Calculated properties

r²SCAN gives ZnGaAlTe₄ in I4̄ a density of 5.16 g/cm³, an energy above competing phases of 1 meV/atom and a cohesive energy of 2.95 eV/atom.
r²SCAN gives CaGe₂(101̄0) surface in P6₃mc a work function of 3.80 eV.
r²SCAN gives orthorhombic BaCu₂Se₂(210) surface a surface energy of 0.48 J/m².
phonons at Γ and the response to a field (r2SCAN+rVV10) predicts that Ge2TeS2 in Cc (temperature: 600, bands: hse06, carriers: holes, doping: 19) has a static permittivity, as AMSET was given it of 9.4 and a polar phonon's effective energy of 26 meV.
TASK gives perovskite SrCeO₃ a theoretical excess of the least direct gap over the band gap in TASK of 0.00 eV.
the RPA on formation and cohesion (on r2SCAN's orbitals) gives LaTh3N4 in Cmmm a formation energy by the RPA of -1.50 eV per atom.
r2SCAN+DMFT at 600 K with a fixed double counting predicts that MnFe3Al4 in P4/mmm has a resistivity's change with a tenth of the assumed scattering rate of 15 %, a paramagnet's power factor at 600 K by DMFT of 0.1 μW/(cm K²) and an electrons' thermal conductivity at 600 K by DMFT of 13.74 W/(m K).
Boltzmann equation in r2SCAN+rVV10, with Na's mass set to 204.4 predicts that NaCuTiS₃ in Pnma (temperature: 300, mass of: Na, mass: 204.4) has a mean lattice thermal conductivity at 300 K by the Boltzmann equation in r2SCAN, with one element's mass changed of 1.23 W/(m K), a lattice thermal conductivity in its best direction at 300 K by the Boltzmann equation in r2SCAN, with one element's mass changed of 2.43 W/(m K), a lattice thermal conductivity in its worst direction at 300 K by the Boltzmann equation in r2SCAN, with one element's mass changed of 0.54 W/(m K), a ratio of the best direction's lattice thermal conductivity to the worst's at 300 K by the Boltzmann equation in r2SCAN, with one element's mass changed of 4.49, a mean lattice thermal conductivity with one isotope of each element at 300 K by the Boltzmann equation in r2SCAN, with one element's mass changed of 1.24 W/(m K) and a mean width of the phonons, as a share of their frequency, at 300 K by the Boltzmann equation in r2SCAN, with one element's mass changed of 5.20 %.
r²SCAN predicts that Ca₇Pb₃N₂ in Cmmm has a shear modulus of 39 GPa and a Young's modulus of 93 GPa.
r2SCAN+rVV10 gives Sc2TaCo3 in P-3m1 a largest atomic moment of 1.28 μB, a magnetisation of 0.28 T, a size of the spin polarisation at Fermi level of 67 % and a lead of parallel spins over the best other order of 84 meV per magnetic atom.
r2SCAN+U predicts that BaSr₂Y₂Cu₂PtO₁₀ in C2/m (temperature: 300, grain: 50) (remark: without scattering by spins) has a lattice thermal conductivity in its best direction at 300 K by the Boltzmann equation in r2SCAN+U of 1.71 W/(m K), a mean lattice thermal conductivity with one isotope of each element at 300 K by the Boltzmann equation in r2SCAN+U of 1.57 W/(m K), a lattice thermal conductivity along a at 300 K by the Boltzmann equation in r2SCAN+U of 1.47 W/(m K), a lattice thermal conductivity along b at 300 K by the Boltzmann equation in r2SCAN+U of 1.71 W/(m K) and a lattice thermal conductivity along c at 300 K by the Boltzmann equation in r2SCAN+U of 1.64 W/(m K).
r²SCAN predicts that PbRhTe in P21/c has a shear modulus of 48 GPa and a Young's modulus of 121 GPa.